DFT results

LiBO2 in I-42d
functional: an optimally tuned hybrid (PBE-based)
theoretical lowest direct band gap minus fundamental band gap from the optimally tuned hybrid: 0.07 eV
optimally tuned short-range exact-exchange fraction: 36.0 %
Wannier spread Ω of the orbital used for tuning: 1.93 Å²

triclinic CuSnF6 in P-1, triclinic
functional: r2SCAN meta-GGA
current spin polarization along the optimal direction: 0.0 %
max. AM spin splitting: 0.00 eV
mean altermagnetic spin-splitting energy ⟨ΔE⟩: 0.000 eV

orthorhombic TlSnI3 in Cmcm, orthorhombic
functional: r2SCAN+rVV10
crystal density: 5.93 g cm⁻³
formation energy with respect to competing phases: -5 meV atom⁻¹
crystal binding energy relative to isolated atoms: 2.65 eV/atom

RbCr2RuO8 in C2/m
functional: r2SCAN meta-GGA
mean atomic volume: 16 Å^3/atom